{"compound": "Pb4HgSnTe6 (lead mercury tin telluride)", "space_group": "#164", "method": "DFT-PBE", "lattice constant a [Å]": 4.572, "lattice constant c [Å]": 22.32, "density [g/cm³]": 7.865, "mean distance to the nearest neighbour [Å]": 3.205}
{"compound": "ordered SnS0.5Se0.5", "space_group": "#166", "method": "DFT-PBEsol", "energy of formation [eV/atom]": -0.45}
{"compound": "intermetallic NbNi2Ga", "space_group": "#123", "method": "WC", "density of states within about 0.2 eV of the Fermi level [states/eV per atom]": 0.679, "mean Fermi velocity [10⁵ m/s]": 4.508}
{"compound": "CsRbPtCl6 (cesium rubidium platinum chloride)", "space_group": "#216", "system": "pressurized to 4.5 GPa", "method": "DFT-PBE", "volume [Å³/atom]": 24.9}
{"compound": "PtCoB2 (platinum cobalt boride)", "space_group": "#119", "system": "(001)-plane biaxial strain: +1%", "method": "CHGNet 0.3.0 (machine-learned potential)", "energy relative to the unstrained cell [meV/atom]": 0.751, "mean in-plane stress, positive in tension [GPa]": 1.300}
{"compound": "KAs2 (potassium arsenide)", "space_group": "#227", "method": "LDA+SOC", "remark": "doubtful", "density of states within about 0.2 eV of the Fermi level [states/eV per atom]": 0.738}
{"compound": "CsKMgTe2", "space_group": "P-4m2", "method": "GW (G0W0@LDA)", "calculated smallest direct gap [eV]": 2.606}
{"compound": "TiIr2NbO8 (titanium iridium niobium oxide)", "space_group": "#65", "system": "pressurized to 4 GPa", "method": "DFT-PBE", "volume [Å³/atom]": 11.0}
{"compound": "AlYO3 (aluminum yttrium oxide)", "space_group": "#156", "system": "pressurized to 6 GPa", "method": "GW (G0W0@PBE)", "calculated band gap [eV]": 4.79}
{"compound": "Hf5CN4", "space_group": "#87", "method": "PET-OMat-S (machine-learned potential)", "elastic constant C44 [GPa]": 125.2, "Poisson's ratio (Hill average)": 0.251, "longitudinal speed of sound in a polycrystal [km/s]": 5.790, "transverse speed of sound in a polycrystal [km/s]": 3.340, "elastic Debye temperature [K]": 484.2}
{"compound": "SrH4As2O8", "space_group": "#2", "method": "SevenNet-0 (machine-learned potential)", "energy of formation [eV/atom]": -1.50}
{"compound": "AgCuSnSe3 (silver copper tin selenide)", "space_group": "#8", "system": "+1.5% uniaxial deformation along [100]", "method": "DFT-PBEsol", "remark": "doubtful", "density of states within about 0.2 eV of the Fermi level [states/eV per atom]": 0.090}
{"compound": "beta-Sn3N4", "method": "SevenNet-l3i5 (machine-learned potential)", "lowest optical phonon at the zone centre (negative if imaginary) [cm⁻¹]": 57.13}
{"compound": "sulvanite-type Cu3NbS4", "system": "[001] axis strained by +2%, remaining dimensions unchanged", "method": "DFT-PBEsol", "mean electron mass [m_e]": 1.17}
{"compound": "Ba2SnPbO6 (barium tin lead oxide)", "space_group": "#123", "system": "pressurized to 10 GPa", "method": "DFT-PBEsol", "change in volume [%]": -6.362}
{"compound": "intermetallic CoPd", "space_group": "#123", "system": "collinear AFM, moments changing sign from one (001) plane to the next", "measured": "CoPd (phase not stated): saturation moment per atom = 1.16 μB", "method": "DFT-PBEsol", "net moment [μB/atom]": 0.00}